Calculated properties

Crystal; Space group; Case; Method; Remark; Result
bare Ru(0001); -; "surface Ru atom (bonded to 9 Ru, and to Cl of the adsorbate; level with the adsorbate-free surface's top heavy atom; one of 4 alike) beside intact adsorbed WCl5, coverage 0.99 per nm²"; r2SCAN on r2SCAN+rVV10 geometries; at best metastable, as a reacted form is lower; "atoms-in-molecules (AIM) charge on Ru in the ground state 0.05 e; q_Bader(Ru) with the core hole (hole charge included) -0.22 e; initial-state ΔBE(Ru 3d5/2) range across like atoms (max − min) 0.05 eV"
pristine RuAl(110); -; "surface Ru atom (bonded to 6 Al and 4 Ru, and to I of the adsorbate; level with the adsorbate-free surface's top heavy atom; one of 6 alike) beside reacted TiI4 (split into I3Ti (on Al and Ru) and I (on Al and Ru)), areal coverage of 1.00 per square nanometer"; r2SCAN on r2SCAN+rVV10 geometries; other products may be lower; "atoms-in-molecules (AIM) charge on Ru in the ground state -1.68 e; q_Bader(Ru) with the core hole (hole charge included) -1.54 e; initial-state ΔBE(Ru 3d5/2) range across like atoms (max − min) 0.08 eV"
pristine (0001) facet of α-phase Al2O3; -; Ru atom (bonded to 10 C, and to Al of the surface) of intact adsorbed Ru(EtCp)2, areal coverage of 0.73 per square nanometer; r2SCAN on r2SCAN+rVV10 geometries; -; "atoms-in-molecules (AIM) charge on Ru in the ground state 0.38 e; q_Bader(Ru) with the core hole (hole charge included) 0.20 e; adsorbate's uptake of Bader electrons in response to core ionisation (overstates the charge transfer) 0.12"
Nb; No. 229; Ru substituting for Nb at the (112) coherent twin boundary, after shear displacement parallel to the boundary plane, starting from the ideal structure; r2SCAN; -; "Bader charge of Ru at the site nearest the fault plane -1.43 e; nearest-neighbour distance of Ru at the site closest to the fault plane 2.745 Å; Bader charge of Ru far from the fault -1.48 e; d_NN(Ru) far from the fault 2.791 Å; relaxation volume far from the fault -5.8 Å³"
one Ru atom on free-standing monolayer 1H-MoS2 with a vacancy of one Mo and three of its S neighbours (cut from the upper face); -; where it lands from above; r2SCAN+rVV10; -; "net atomic charge of Ru from Bader analysis 0.18 e; Ru magnetic moment (Hirshfeld) 0.38 μ_B; spin moment of the whole cell (N↑ − N↓) 2 μ_B; shortest ruthenium–sulfur distance 2.27 Å; shortest ruthenium–molybdenum distance 2.84 Å"
one Ru atom on free-standing monolayer h-BN with a single B vacancy, at 4% biaxial tension; -; where it lands; r2SCAN+rVV10; -; "net atomic charge of Ru from Bader analysis 1.06 e; Ru magnetic moment (Hirshfeld) 0.86 μ_B; spin moment of the whole cell (N↑ − N↓) 1 μ_B; shortest ruthenium–nitrogen distance 1.92 Å"
Nb4N3; I4/mmm; Ru on N's site, the lowest of the inequivalent sites; r2SCAN; -; "q_Bader(Ru) -1.56 e; local magnetic moment on Ru 0.0 μ_B; relaxation volume 16.4 Å³; closest Ru-Nb contact 2.39 Å"
niobium boride (NbB2); No. 191; B-site Ru (RuB); r2SCAN; -; "q_Bader(Ru) -1.14 e; local magnetic moment on Ru 0.0 μ_B; relaxation volume 14.0 Å³; closest Ru-B contact 1.98 Å"
Ir; No. 225; Ru diffusion by exchange with a vacancy, substitutional on the Ir site, paired with V_Ir; r2SCAN; -; "Bader charge on Ru at the saddle point 0.52 e; local magnetic moment on Ru in the transition state 1.65 μ_B; saddle-point relaxation volume -1.9 Å³; d_min(Ru-Ir) at the TS 2.47 Å"